| crystal | space group | case | method | result | experiment |
|---|---|---|---|---|---|
| silicon diselenide (SiSe2) | No. 164 | (0001) plane strained biaxially by +0.75% | HSE06+D3 | mean electron mass 0.32 m_e | - |
| MgCd2Hg2S5 | No. 160 | - | revTPSS | calculated smallest direct gap 0.589 eV | - |
| U2Co3Al | No. 194 | - | SevenNet-0 (machine-learned potential) | energy of formation -0.38 eV/atom | - |
| BeSe2 | Pnnm | - | HSE06 | density 5.284 g/cm³; mean distance to the nearest neighbour 2.383 Å; lattice constant a 4.866 Å; lattice constant b 5.883 Å; lattice constant c 3.665 Å; mean distance from the Be site to its 6 nearest neighbours 2.452 Å | - |
| AgCr4MnSe8 | F-43m | -2.4% biaxial strain in the (001) plane, other dimensions held | v2-sregTM | calculated band gap 0.00 eV | - |
| Li4Ta3NbO12 | No. 229 | - | HSE06 | energy of formation -2.64 eV/atom | - |
| Cu2ZnCdGa2S6 | No. 1 | (001) plane strained biaxially by -2.4% | PBEsol | hole mass (harmonic mean over directions) 0.329 m_e; energy relative to the unstrained cell 11.15 meV/atom; mean in-plane stress, positive in tension -3.895 GPa | - |
| V5Ru2Fe | No. 139 | uniaxial [001] strain of -1% | LDA | density of states within about 0.2 eV of the Fermi level 0.901 states/eV per atom | - |
| ordered Ga0.75Al0.25N | No. 156 | uniaxial [0001] strain of -0.8% | HSE06@PBE | calculated band gap 3.65 eV | Ga0.75Al0.25N (alloy): optical gap = 4.2 eV (film, nanostructure, 10 K, approximate absorption edge, waveguide layer in GaN quantum dot heterostructure, photoluminescence excitation) |
| Ti2PBi | P63/mmc | - | r2SCAN | density 7.411 g/cm³; mean distance to the nearest neighbour 2.565 Å; lattice constant a 3.677 Å; lattice constant c 12.85 Å; mean distance from the Bi site to its 6 nearest neighbours 2.908 Å | - |
| Li2HgSiS2Se2 | Fmm2 | - | r2SCAN+D3(BJ) | mean electron mass 0.22 m_e | - |
| MgNb2O5 | Cmcm | - | HSE06 | calculated smallest direct gap 1.286 eV | - |